Computed values

According to HSE, Hf₃C₂N (P3̄m1) (remark: doubtful: it includes the strain energy of another functional's geometry) has a formation energy per atom of -1.37 eV/atom.